compound  symmetry  system  method  remark  result
cinnabar-type HgSe  P3221  -1.5% biaxial strain in the (11-20) plane  r2SCAN+D3(BJ)  -  E(ε) − E(0) 2.025 meV atom⁻¹; mean biaxial stress (tension positive) -0.845 GPa
rhombohedral LiYTe<sub>2</sub>  R3m  -  r2SCAN+D3(BJ)  -  calculated density 4.011 g/cm³; average nearest-neighbor distance 2.837 Å; unit cell dimension a 4.746 Å; c lattice constant 22.35 Å; mean distance between the lithium site and the 3 closest atoms 2.781 Å
triclinic BaPb<sub>3</sub>Ga<sub>4</sub>O<sub>10</sub>  P1  -  SevenNet-0 (machine-learned potential)  -  lowest optical phonon frequency at Γ (imaginary shown as negative) 36.59 1/cm
monoclinic Mg<sub>2</sub>HgZnTeS<sub>3</sub>  Cm  -  hybrid DFT (HSE06)  -  computed bandgap 2.3 eV
monoclinic Rb<sub>2</sub>YScSe<sub>4</sub>  P2/m  -1.2% uniaxial strain along [001]  DFT (r2SCAN)  -  lowest optical phonon frequency at Γ (imaginary shown as negative) 59.48 1/cm; average high-frequency dielectric constant 5.313; zero-frequency electronic refractive index (directional average) 2.305
cubic LaYCuZn  F-43m  -  DFT (r2SCAN)  -  cell volume per atom 24 Å3/atom
trigonal Ni<sub>2</sub>CuMg<sub>3</sub>  P-3m1  -  mBEEF  -  cell volume per atom 14 Å3/atom
tetragonal Ba<sub>2</sub>PdH<sub>4</sub>  I4/mmm  -  hybrid DFT (HSE06)  -  computed bandgap 2.2 eV
hexagonal LaCu<sub>2</sub>Ga<sub>3</sub>  P6/mmm  +1.6% biaxial strain in the (10-10) plane, other dimensions held  HISS  -  computed bandgap 0.0 eV
hexagonal CoSn  P6<sub>3</sub>/mmc  -  DFT (r2SCAN)  without LO-TO splitting  maximum zone-center phonon frequency (no LO-TO splitting) 222 1/cm
GaAl3N4  P-43m  -0.75% biaxial strain in the (111) plane  DFT (r2SCAN)  -  cell volume per atom 11 Å3/atom
monoclinic Si  C2/m  +4.5% biaxial strain in the (001) plane  SCC-DFTB (tight binding)  -  E(ε) − E(0) 42.14 meV atom⁻¹; mean biaxial stress (tension positive) 6.761 GPa
orthorhombic Na<sub>2</sub>GeBr<sub>3</sub>Cl  Amm2  -  revTPSS  -  cell volume per atom 28 Å3/atom
monoclinic CdMn<sub>4</sub>Se<sub>4</sub>Te  Cm  on the lattice of CdZn4Se4Te  hybrid DFT (HSE06)  -  maximum site-projected spin moment 4.492 Bohr magnetons
monoclinic PtAl<sub>5</sub>  C2/m  -  EAM (force field)  -  B<sub>0</sub> 111 GPa
trigonal Cs<sub>2</sub>LaAgI<sub>6</sub>  P-3m1  -  DFT (r2SCAN)  without LO-TO splitting  maximum zone-center phonon frequency (no LO-TO splitting) 147 1/cm